1. CuAl2(001) surface reaction AlH(CH3)2* → Al(CH3)2* + H* (θ phase, Al-terminated slab, 9.6 at./nm² of preadsorbed Cl), 1.46 nm² cell: r2SCAN+rVV10//rev-vdW-DF2 (remark: the same calculation in rev-vdW-DF2 missed its lab check on clean surfaces' barriers; the surface itself rearranges; the layer rearranges into a higher form than its reference, and a lower one may exist; the layer has a lower arrangement that the search missed; may include a further rebuilding of the surface) activation barrier from the adsorbed reactant 0.26 eV
2. ordered Mg0.5Zn0.5Se [P-4m2], Se-site P, an ordered alloy: r2SCAN+rVV10 Bader charge of the P atom (defect charge +2) -0.58 e, Bader charge of the P atom (defect charge 0) -1.17 e, Bader charge of the P atom (defect charge -1) -1.55 e
3. Ru/o-Hf0.5Zr0.5O2/Ru stack in short circuit ((111)-oriented Pca2_1 film, (0001)-oriented metal), 6 cation planes thick, ordered alloy, hcp Ru strained to fit the film, abrupt single-domain model, polarization counted from cubic fluorite, with Mo in place of the metal of the electrode's first plane at its top interface, polarized toward the top interface, at the interface that the polarization points toward: r2SCAN+rVV10 (remark: not checked against measurements) distance from the film's outermost cations to the electrode's first plane 2.67 Å, buckling of the electrode's first plane 0.38 Å, Bader charge of the nearer half of the electrode 1.08 e/nm², mean Bader charge of the film's outermost O -1.31 e, greatest height of the film's O beyond its outermost cations 1.17 Å
4. zinc-blende AlAs [F-43m], C on As's site next to Si on Al's site, in its lowest form at each charge: hybrid DFT (HSE06) (remark: not checked against measurements) relaxation volume (charge 0) -35.7 Å³, slope of the formation energy with tensile biaxial strain in the (001) plane (charge 0) 177 meV/%, slope of the formation energy with tensile strain under uniaxial stress along [110] (charge 0, minimum over orientations) 82 meV/%, slope of the formation energy with tensile strain under uniaxial stress along [110] (charge 0, maximum over orientations) 91 meV/%
5. aqueous cleavage of the Ge-Ge bond of Ge(OGeH3)(GeH3)2-GeH3 (a cluster model of germanium under its native oxide) by HF, 3 further explicit waters, etchant at 1 mol/L, direct path with no adduct: ωB97M-V/C-PCM//B3LYP-D4 (remark: this method missed its lab check; the change with temperature is unreliable; ωB97M-V's barriers for Ge and SiGe are far above those from measured etch rates) log10 of the Eyring rate per bond in s⁻¹ (80 °C, 1 mol/L of etchant) -12.3
6. TiN/o-Hf0.5Zr0.5O2/TiN stack in short circuit ((001)-oriented Pca2_1 film, Ti-terminated (111) electrodes), 8 cation planes thick, ordered alloy, rock-salt TiN strained to fit the film, abrupt single-domain model, polarization counted from cubic fluorite, with 1/2 O removed and 1/2 N added for each outermost cation at its top interface, polarized toward the top interface: HSE06 band edges on the r2SCAN+rVV10 line-up (remark: this method missed its lab check; the film became distorted at an interface) electron barrier (interface that the polarization points away from) 1.42 eV, electron barrier (interface that the polarization points toward) 0.96 eV, hole barrier (interface that the polarization points away from) 4.33 eV, hole barrier (interface that the polarization points toward) 4.79 eV
7. monoclinic zirconia [P21/c], Zr-site Ca adjacent to an O monovacancy, charge +1, spin 1/2, on the O site with 3 Zr at a mean 2.09 Å, about C1 symmetry, nucleus: O with 2 Zr at 2.15 to 2.25 Å and 1 Ca at 2.27 Å, with the most spin: hybrid DFT (HSE06) (remark: this charge is never the stable one) net p spin on the atom (in its PAW sphere) 0.667 electrons
8. the reaction CH3N(CH2)CH2CH2N(CH3)CH3* → CH3N(CH3)CH2CH2NCH3* + CH2* on Al-terminated NiAl(100): RPBE//rev-vdW-DF2 (remark: the program warned about an electronic state) activation barrier from the adsorbed reactant 0.97 eV